[DFT-PBE] FeCl2 [R-3m]: N(E) within ~0.2 eV of EF = 0.749 states/eV per atom, mean Fermi velocity ⟨vF⟩ = 1.656 10⁵ m/s, spin polarisation in the vicinity of the Fermi level = -100 %, maximum local spin moment = 3.433 μ_B [lab value: ordered moment = 4.4 μB (hexagonal, for Fe, neutron diffraction)]
[DFT-PBEsol] AuSn3(110) [P4/mmm], 8.4 Å film: N(E) within ~0.2 eV of EF = 0.684 states/eV per atom
[DFT-PBE] L12 Fe3Ga(111), 8.4 Å film: N(E) within ~0.2 eV of EF = 0.886 states/eV per atom, maximum local spin moment = 2.587 μ_B
[DFT-PBEsol] Ru4Co3(11-20) [R-3m], 6.5 Å film: N(E) within ~0.2 eV of EF = 1.363 states/eV per atom, spin polarisation in the vicinity of the Fermi level = -12.91 %, maximum local spin moment = 1.504 μ_B
[DFT-PBEsol] Rh3Al(0001) [P6_3/mmc], 8.6 Å film: N(E) within ~0.2 eV of EF = 1.247 states/eV per atom
[DFT-PBE] HfMoCN [P3m1], (11-20) surface, 8.8 Å film: N(E) within ~0.2 eV of EF = 0.561 states/eV per atom
[DFT-PBE] PtPdSi [C2/m]: N(E) within ~0.2 eV of EF = 0.311 states/eV per atom
[DFT-PBE] PbSi4Ge5(100) [I-4m2], 8.1 Å film (remark: doubtful: the cells may differ in a second way, such as a distortion that only some of them made, so their differences needn't come from the stated change): N(E) within ~0.2 eV of EF = 0.224 states/eV per atom
[DFT-PBE] kotulskite (PdTe) [P6_3/mmc], (11-20)-oriented surface, 6.3 Å film: N(E) within ~0.2 eV of EF = 0.463 states/eV per atom
[r²SCAN+rVV10] W4Cr [R-3m], (0001) surface, 13.5 Å film: N(E) within ~0.2 eV of EF = 0.670 states/eV per atom
[DFT-PBEsol] La2Co3(110) [Cmce], 4.3 Å film: N(E) within ~0.2 eV of EF = 0.878 states/eV per atom, spin polarisation in the vicinity of the Fermi level = 7.22 %, maximum local spin moment = 1.577 μ_B
[BLYP] HfTi2N3 [P-3m1]: N(E) within ~0.2 eV of EF = 0.351 states/eV per atom
[DFT (r2SCAN)] TiWAgCu2 [I4mm], (110) surface, 3.8 Å film: N(E) within ~0.2 eV of EF = 1.086 states/eV per atom
[DFT-PBE] Ta2Nb2CN3 [P3m1]: N(E) within ~0.2 eV of EF = 0.345 states/eV per atom
[DFT-PBEsol] IrSi2, (111)-cut slab, about 10 Å thick, with Ge for the outermost Si: N(E) within ~0.2 eV of EF = 0.504 states/eV per atom
[DFT-PBEsol] MoFeAl6(010) [C2/m], 7.3 Å film (remark: doubtful): N(E) within ~0.2 eV of EF = 0.766 states/eV per atom
[DFT (r2SCAN)] PtAuSn8 [C222], (010) surface, 5.9 Å film (remark: doubtful): N(E) within ~0.2 eV of EF = 0.185 states/eV per atom
[DFT-PBE] TaVC2 [P4/mmm]: N(E) within ~0.2 eV of EF = 0.512 states/eV per atom, mean Fermi velocity ⟨vF⟩ = 5.136 10⁵ m/s
[DFT-PBE] Zr2Si(100) [I4/mcm], 6.6 Å film: N(E) within ~0.2 eV of EF = 0.901 states/eV per atom
[DFT-PBEsol] delta′-NbN(11-20) [P6_3/mmc], 10.4 Å film: N(E) within ~0.2 eV of EF = 0.413 states/eV per atom
[PBE+SOC] Li2Pt(11-20) [P6/mmm], 6.3 Å film: N(E) within ~0.2 eV of EF = 0.329 states/eV per atom
[DFT (r2SCAN)] CoCuAl [I4mm] (remark: doubtful): N(E) within ~0.2 eV of EF = 0.434 states/eV per atom
[DFT-PBEsol] PtNiSi(110) [F-43m], 3.9 Å film: N(E) within ~0.2 eV of EF = 0.549 states/eV per atom
[PBEsol+D3(BJ)] PbSiGe2 [R3m], (11-20) surface, 10.4 Å film: N(E) within ~0.2 eV of EF = 0.314 states/eV per atom